First-principles data

According to DD-PBE0 on HSE06 geometries, a Ca atom occupying an Al lattice site next to a Si atom occupying an Al lattice site (Ca_Al–Si_Al) in aluminium nitride (AlN) (charge +1, spin 1/2, about C1 symmetry, nucleus: N with 3 Al at 1.90 to 1.94 Å and 1 Ca at 2.22 Å, with the most spin) has an isotropic ¹⁴N hyperfine coupling a of 23.2 MHz, an axial ¹⁴N hyperfine coupling b (A∥ = a + 2b) of 35.7 MHz, a quadrupole coupling eQVzz/h of ¹⁴N of 5.10 MHz and a net spin on the atom (in its Voronoi cell) of 0.750 electrons.